MS1 predicts that substitutional Cd on the Al site in copper aluminum selenide (CuAlSe₂) [R3m] (substitution level 1/7) has a DOS near EF (about ±0.4 eV) of 0.155 states/eV per atom.
r2SCAN meta-GGA gives the (110) surface of magnesium cadmium nitride (Mg₂CdN₂) [I4/mmm] (8.8-Å-thick slab) an average nearest-neighbor distance ⟨dNN⟩ of 2.103 Å, a slab thickness d between the centres of the outermost atoms of 7.230 Å and a shortest interatomic contact of 2.067 Å.
r2SCAN meta-GGA predicts that the Ca-Ir-Pd-Zn compound Ca₂IrPdZn [Imm2] has an enthalpy of formation of -0.60 eV/atom.
HSEsol gives a neutral C interstitial in barium scandium lead oxide (Ba₂ScPbO₆) [Fm3̄m] (30-atom supercell) (remark: doubtful: the average over energy may be far from the value at the Fermi level itself, and can even change the other way) a DOS near EF (about ±0.4 eV) of 0.088 states/eV per atom.
PET-MAD-S 1.6 (machine-learned potential) gives a neutral Zr monovacancy in Zr-Ir-In compound ZrIr₂In [P4/mmm] (32-atom host supercell, chemical potentials taken from the elemental phases) an energy of formation of 3.46 eV.
r2SCAN meta-GGA gives the La-Pt compound LaPt [Cmcm] a DOS near EF (about ±0.4 eV) of 0.684 states/eV per atom.
HISS predicts that substitutional Au on the Rh site in Sc-Hf-Rh-Co compound ScHfRhCo [F4̄3m] (substitution level 1/8) has a DOS near EF (about ±0.4 eV) of 0.267 states/eV per atom, an electron spin polarization in an energy window around EF of 70.73 %, a total spin magnetic moment of the cell of 10.04 μB and a largest on-site spin moment of 1.804 μB.
GGA-PBEsol predicts that the (112̄0) surface of vanadium gallium carbide (V₂GaC) [R3m] (7.2-Å-thick slab) has a work function Φ of 3.72 eV.
GGA-PBEsol predicts that the Pd-Ag compound Pd₂Ag₇ [P6̄2m] has a DOS near EF (about ±0.4 eV) of 0.312 states/eV per atom.
MS-PBEl predicts that TaMn4Ru [F-43m] (remark: doubtful: the average over energy may be far from the value at the Fermi level itself, and can even change the other way) has a DOS near EF (about ±0.4 eV) of 1.091 states/eV per atom.
r²SCAN+rVV10 gives the (110) surface of silver copper fluoride (Ag₂Cu₃F₈) [C2/m] (15.3-Å-thick slab) a largest on-site spin moment of 0.774 μB.
HSE06 hybrid DFT gives substitutional Au on the P site in AgCu₂PS₄ [Pmn2₁] (substitution level 1/4) a substitutional energy of 4.19 eV.
GGA-PBEsol gives the (001) surface of Ag-Al compound Ag₃Al [C2/c] (4.7-Å-thick slab) a DOS near EF (about ±0.2 eV) of 0.426 states/eV per atom.
GGA-PBEsol gives the (101̄0) surface of La-Pd-Ga compound LaPd₂Ga [R3̄m] (7.6-Å-thick slab) an E_surf of 1.32 J m-2.
GGA-PBEsol predicts that substitutional Bi on the Sn site (site 2 of 5) in Sn₅Ge₈Si [Cm] (substitution level 1/15) has a DOS near EF (about ±0.4 eV) of 0.161 states/eV per atom.
HSE06 hybrid DFT predicts that neutral antisite Mo on the Nb sublattice (next to 4 Mo and 4 W) in Nb-W-Mo compound Nb₃W₂Mo [P4mm] (24-atom host supercell, chemical potentials taken from the elemental phases) (remark: doubtful: it includes the strain energy of another functional's geometry) has an energy of formation of 0.12 eV.
r²SCAN+D3(BJ) predicts that HfZrS6 [Pm] has a density of 4.678 g/cc, an average nearest-neighbor distance ⟨dNN⟩ of 2.326 Å, a length of lattice vector a of 5.110 Å, a lattice constant b of 3.608 Å, a c lattice constant of 8.969 Å and a ∠(a, c) of the conventional cell of 97.30 °.
GGA-PBEsol predicts that the Cr-Al compound Cr₃Al [Pm3̄n] has a DOS near EF (about ±0.4 eV) of 0.651 states/eV per atom.
PBEsol+SOC predicts that titanium ruthenium boride (Ti₂Ru₆B) [Fm3̄m] has a DOS near EF (about ±0.4 eV) of 1.129 states/eV per atom.
vdW-DF-cx predicts that vanadium sulfide (V₅S₄) [I4/m] has a theoretical E_gap of 0.00 eV.
PBEsol+U predicts that ZnIn₄P₄S [R3m] has a harmonic mean of the directional hole effective masses of 0.158 m_0.
r²SCAN+rVV10 gives substitutional Sc on the Bi site (site 1 of 2) in strontium bismuth oxide (SrBi₂O₄) [C2/m] (substitution level 1/8) a length of lattice vector a of 18.85 Å, a lattice constant b of 4.294 Å, a c lattice constant of 6.190 Å, a doped-site bond distance d_avg, averaged over the 4 nearest neighbours of 2.029 Å and a lattice volume change on a per-atom basis of 0.266 %.
r²SCAN+D3(BJ) gives Cs₂SnBrI₃(100) [Immm] (11.5-Å-thick slab) (remark: doubtful: the k-mesh, or the interpolation on it, may be too coarse) an E_surf of 0.13 J m-2.
r2SCAN meta-GGA gives substitutional Na on the Sr site in strontium silver gold oxide (Sr₂AgAuO₄) [C2/m] (substitution level 1/6) a substitutional energy of 4.12 eV.
r²SCAN+SOC predicts that substitutional Cd on the In site in Ca-Pd-In compound Ca₂PdIn [P4/mmm] (substitution level 1/8) (remark: doubtful: it includes the strain energy of another functional's geometry) has a substitutional energy of 0.29 eV.
GGA-PBEsol predicts that ordered Ba₀.₇₅Sr₀.₂₅(112̄0) [P6̄m2] (6.4-Å-thick slab) has a DOS near EF (about ±0.2 eV) of 1.671 states/eV per atom.
GGA-PBEsol gives the Pd-Au-Zn compound PdAu₂Zn₂ [R3̄m] a DOS near EF (about ±0.2 eV) of 0.220 states/eV per atom, a modulus of rigidity (Hill average) of 40.20 GPa, a Young's modulus (Voigt–Reuss–Hill average) of 110.9 GPa, a second-order elastic constant C11 of 247.1 GPa, a second-order elastic constant C12 of 136.9 GPa and a second-order elastic constant C13 of 113.0 GPa.
r2SCAN meta-GGA gives the (010) surface of ScRhGe [Pnma] (4.1 Å film) an E_surf of 1.77 J m-2.
DFT-LDA predicts that the (0001) surface of cesium molybdenum sulfide (CsMo₃S₃) [P6₃/m] (4.4-Å-thick slab) (remark: doubtful: it includes the strain energy of another functional's geometry) has an E_surf of 1.06 J m-2.
DFT-LDA gives a neutral Al monovacancy (site 2 of 2) in Ca-Ag-Al compound CaAg₆Al₆ [C2/m] (26-atom supercell) a DOS near EF (about ±0.4 eV) of 0.314 states/eV per atom.
r²SCAN+SOC predicts that scandium hafnium nitride (Sc₃Hf₂N₄) [C2/m] has a DOS near EF (about ±0.2 eV) of 0.306 states/eV per atom.
sX-LDA predicts that the (001) surface of cesium indium bromide (CsInBr₃) [P1̄] (8.7-Å-thick slab) has a theoretical minimum vertical band gap of 3.498 eV.